First-principles data

rev-vdW-DF2//r2SCAN+rVV10 run on clean Si(001)-2×1, strained by −3.0% in its plane, reaction Bi (adatom) + Si (top layer) → Bi (top layer) + Si (adatom) (an adatom's exchange into the top layer), 2.22 nm² cell (remark: not checked against measurements) finished: reaction energy = -0.04 eV, reaction energy (to the product, at the best site found) = -0.13 eV
ωB97X-D3(BJ) run on TS of the ligand exchange RhCl3(g) + In(CH3)3(g) → Rh(CH3)Cl2(g) + In(CH3)2Cl(g), singlet pathway finished: In-Cl distance (forming bond) = 2.52 Å, In-Cl Mayer bond order (forming bond) = 0.42
ωB97M-V//ωB97X-D3(BJ) run on gas-phase dissociation CuCp(NCMe)⁻ (rearranged) → CuCp⁻ + MeCN, NCMe: acetonitrile (remark: not checked against measurements; the ion may have a lower form; a structure keeps a stray imaginary mode) finished: dissociation energy at 0 K = 0.84 eV
HSE06 hybrid DFT run on HfO2 (hafnium oxide) [Pca2_1], Y_Hf-V_O complex, net charge 0, electron spin 1/2, host O site with 3 bonds to Hf averaging 2.10 Å, symmetry close to C1 (remark: the electron may be partly the host's own) finished: net spin on all the Hf atoms = 0.44 electrons, net spin on all the O atoms = 0.35 electrons, net spin on all the Y atoms = 0.20 electrons
harmonic transition-state theory on optB88-vdW//rev-vdW-DF2 run on reaction Ru(EtCp)2* → Ru(cyclo[C(CH2CH2)CHCHCHCH])(EtCp)* + H* on Ru(10-11) (remark: the same calculation in rev-vdW-DF2 missed its lab check on barriers; an adsorbate's ring lies on the surface, and has nearly left its metal) finished: log10 of the backward rate constant in s⁻¹ (300 °C, per site at unit coverages) = -15.2
rev-vdW-DF2 run on SiHCl3 adsorbed on the Si-terminated TaSi2(10-12) surface precovered with 11.8 Si atoms/nm², lateral cell area: 1.53 nm² finished: net Bader charge on the adsorbate = -0.07 e, work function change on adsorption = 0.09 eV, highest harmonic wavenumber of the adsorbate = 2190 cm-1
LAK on r2SCAN geometries run on amorphous In-Zn oxide (In:Zn = 1:5), O atom (bonded to 1 In and 3 Zn; 3.42 Å from the defect) at an O vacancy (charge +2; the missing O was bonded to 1 In and 3 Zn; nearest metals Zn at 2.0 Å, Zn at 2.2 Å, Zn at 2.5 Å, In at 2.6 Å and In at 3.3 Å) (remark: such values missed their lab check; a learned potential made the glass) finished: quadrupole coupling C_Q of ¹⁷O = 2.69 MHz
DFT-LDA run on bilayer GaS (parallel, AbbA BccB → AbbA CaaC sliding), under 1 GPa of vertical compressive stress, atomic planes lettered upward, capitals mark anions (remark: not checked against measurements) finished: 2D elastic constant C11 of one layer = 94.0 N/m, 2D elastic constant C12 of one layer = 22.5 N/m